Simulation summary

formula, space group, case, lab value, method, result
LuCoGe, P-62m, -, -, r2SCAN, ρ 9.97 g/cc; E_compound − E_competing phases 22 meV/atom; energy of cohesion 4.93 eV per atom; total DOS at the Fermi energy 0.24 per eV per atom
Co3Ni12Ga, Im-3m, (111) surface, -, r2SCAN, WF 4.9 eV
O4RaRu, Pnma, -, -, "harmonic phonons (r2SCAN, with PBEsol+U's Born charges)", "minimum optical phonon frequency at q = 0 (r2SCAN, imaginary given as negative) -54 cm⁻¹; r2SCAN maximum zone-center phonon frequency without the nonanalytic correction 860 cm⁻¹; lowest phonon frequency at cell-doubling wave vectors from r2SCAN (negative values denote imaginary modes) -44 cm⁻¹; r2SCAN most negative phonon frequency (0 if no imaginary modes) -54 cm⁻¹; maximum phonon frequency (r2SCAN) 866 cm⁻¹"
ordered PtSe0.25S0.75, P-42m, (110) surface plane, -, r2SCAN, E_surf 1.2 J/m²
AlBe6CuLi, I41md, -, -, r2SCAN, G-modulus 117 GPa; Young's modulus 259 GPa
AlBeCrSe4, Imma, -, -, r2SCAN, total magnetic moment per atom 0.0 μB per atom
AsK3La2S2, R-3m, spin-orbit: if heavy, -, linear response in r2SCAN, "EPC constant λ (r2SCAN, SOC-corrected where applicable) 0.17"
S3Sc3Se, Cm, -, -, r2SCAN, total magnetic moment per atom 0.0 μB per atom
MnSiN2, I-42d, -, "MnSiN2 (β-NaFeO2 type, Pna21): density = 4.22 g/cm³ (directly measured, not X-ray)", r2SCAN, ρ 4.36 g/cc; E_compound − E_competing phases -56 meV/atom; energy of cohesion 5.41 eV per atom
LiAl3SiAs2, P3m1, "temperature: 300, carriers: holes, doping: 19", -, r2SCAN, "AMSET hole mobility along the second-best axis at 300 K 329 cm² V⁻¹ s⁻¹; POP share of the total hole scattering rate at 300 K (pure crystal) 78 %; 1/τ_POP (holes, pure crystal, 300 K) 13.6 per ps; μp from AMSET at 300 K and 10¹⁹ holes/cm³ 113 cm² V⁻¹ s⁻¹; AMSET-predicted p-type electrical conductivity at a carrier density of 10¹⁹ cm⁻³ and T = 300 K 181 S/cm; p-type PF_max (AMSET, best axis, 300 K) 43.3 μW/(cm K²)"
Hf2N4SrY, Imma, -, -, r2SCAN, cell volume per atom 13 Å³ per atom
CuFe2InSe4, I-42m, -, -, "PBEsol+U, on the structure from r2SCAN+U", optical dielectric constant 9.65